Compound, Symmetry, System, Functional, Remark, Result
NbRh, "Pmma, No. 51", +3% shear deformation between [010] and [100], r2SCAN, -, mean nearest-neighbour (NN) spacing 2.707 Å; minimum first-shell distance around Nb 2.707 Å; maximum first-shell bond length around niobium 3.011 Å
Ga₂Ge₄O₁₁, "P1̄, No. 2", in the In₂Ge₄O₁₁ lattice, r2SCAN+D3(BJ), -, "mean nearest-neighbour (NN) spacing 1.767 Å; ⟨d_NN⟩ (Ga site, 5-fold coordination) 1.958 Å"
In₂Al₅P₇, "R3m, No. 160", in the In₂Ga₅P₇ lattice, PBEsol, -, "mean nearest-neighbour (NN) spacing 2.378 Å; ⟨d_NN⟩ (Al site, 4-fold coordination) 2.381 Å"
ZnSnCSe, "I2₁2₁2₁, No. 24", "+1.5% [010] uniaxial strain, lateral dimensions fixed", PBE, -, mean nearest-neighbour (NN) spacing 2.245 Å; minimum first-shell distance around C 2.071 Å; maximum first-shell bond length around carbon 2.194 Å
AsGaS₂Te, "Imm2, No. 44", in the SbGaS₂Te lattice, r2SCAN, -, "mean nearest-neighbour (NN) spacing 2.374 Å; ⟨d_NN⟩ (As site, 4-fold coordination) 2.625 Å"
AuAg2Pb2, Aea2, on the lattice of AuAg2In2, PBEsol, -, "mean nearest-neighbour (NN) spacing 2.701 Å; ⟨d_NN⟩ (Pb site, 9-fold coordination) 3.013 Å"
Ti2NbN3, I4/mmm, "+2.25% biaxial strain in the (001) plane, other dimensions held", r2SCAN, -, mean nearest-neighbour (NN) spacing 2.117 Å; minimum first-shell distance around Nb 2.184 Å; maximum first-shell bond length around niobium 2.203 Å
SnPtS₂Se₂, "P3m1, No. 156", +1.12% shear deformation between [112̄0] and [0001], PBE+D3(BJ), -, mean nearest-neighbour (NN) spacing 2.543 Å; minimum first-shell distance around S 2.436 Å; maximum first-shell bond length around sulfur 2.612 Å
rhombohedral KIO3, R3m, started as R3m, r2SCAN, doubtful, mean nearest-neighbour (NN) spacing 2.044 Å; c lattice constant 7.865 Å; minimum nearest-neighbour distance for K 2.947 Å
TaVSe₂S₂, -, free-standing 2D crystal, PBEsol, -, "mean nearest-neighbour (NN) spacing 2.417 Å; z_max − z_min of the atomic positions 3.154 Å; lattice parameter a 3.317 Å; lattice parameter b 5.746 Å; ⟨d_NN⟩ (V site, 6-fold coordination) 2.431 Å"
Sr₂HfFeO₆, "P4/mmm, No. 123", in the Sr₂RuFeO₆ lattice, PBEsol, -, "mean nearest-neighbour (NN) spacing 2.048 Å; ⟨d_NN⟩ (Hf site, 6-fold coordination) 1.991 Å"
BiSbSTe₂, "Pm, No. 6", "+2.25% biaxial strain parallel to (001), zero out-of-plane strain", PBEsol, -, mean nearest-neighbour (NN) spacing 2.829 Å; minimum first-shell distance around Sb 2.568 Å; maximum first-shell bond length around antimony 2.771 Å
Hf₄Co₇Ge₆, "Im3̄m, No. 229", "-4.5% biaxial strain parallel to (001), zero out-of-plane strain", PBE, -, mean nearest-neighbour (NN) spacing 2.419 Å; minimum first-shell distance around Ge 2.334 Å; maximum first-shell bond length around germanium 2.479 Å
ScInGa₂O₆, "R3, No. 146", "+3% biaxial strain parallel to (0001), zero out-of-plane strain", PBE, -, mean nearest-neighbour (NN) spacing 2.022 Å; minimum first-shell distance around Ga 1.984 Å; maximum first-shell bond length around gallium 2.236 Å
NaAuB₂Te₄, "I422, No. 97", in the NaAgB₂Te₄ lattice, PBEsol, -, "mean nearest-neighbour (NN) spacing 2.461 Å; ⟨d_NN⟩ (Au site, 10-fold coordination) 3.218 Å"
Fe₂CoMn, "R3m, No. 160", in the Fe₂CoPt lattice, PBE, -, "mean nearest-neighbour (NN) spacing 2.541 Å; ⟨d_NN⟩ (Mn site, 12-fold coordination) 2.654 Å"
MgNb₂O₆, "P4₂/mnm, No. 136", "-1.5% biaxial strain parallel to (001), zero out-of-plane strain", PBEsol, -, mean nearest-neighbour (NN) spacing 1.975 Å; minimum first-shell distance around Nb 1.965 Å; maximum first-shell bond length around niobium 1.980 Å
AlNO₄, "P3₁21, No. 152", +1.5% shear deformation between [0001] and [11̄00], r2SCAN, -, mean nearest-neighbour (NN) spacing 1.437 Å; minimum first-shell distance around O 1.366 Å; maximum first-shell bond length around oxygen 1.375 Å
ordered In₀.₅Al₀.₅N, "P3m1, No. 156", in the GaAlN₂ lattice, PBEsol, -, "mean nearest-neighbour (NN) spacing 1.880 Å; ⟨d_NN⟩ (In site, 4-fold coordination) 2.003 Å"
MgScS₂I, "I4̄m2, No. 119", in the MgScSe₂I lattice, PBEsol, -, "mean nearest-neighbour (NN) spacing 2.642 Å; ⟨d_NN⟩ (S site, 3-fold coordination) 2.558 Å"
Al₆N₂As₃Sb, "P3m1, No. 156", in the Ga₆N₂As₃Sb lattice, LDA, -, mean nearest-neighbour (NN) spacing 2.186 Å
Cd3SSeTe, P3m1, "-3% biaxial strain in the (11-20) plane, other dimensions held", PBEsol, -, mean nearest-neighbour (NN) spacing 2.560 Å; minimum first-shell distance around Se 2.568 Å; maximum first-shell bond length around selenium 2.595 Å
V3Re, P4/mmm, on the lattice of Mo3Re, r2SCAN, -, "mean nearest-neighbour (NN) spacing 2.718 Å; ⟨d_NN⟩ (V site, 8-fold coordination) 2.718 Å"
InGa₂As₃, "P3m1, No. 156", "+1.6% biaxial strain parallel to (101̄0), zero out-of-plane strain", PBEsol, -, mean nearest-neighbour (NN) spacing 2.505 Å; minimum first-shell distance around As 2.475 Å; maximum first-shell bond length around arsenic 2.666 Å